DFT results

1. Ta2AsP (Amm2, no. 38): PET-OMAD-S (machine-learned potential) formation energy per atom -0.69 eV atom⁻¹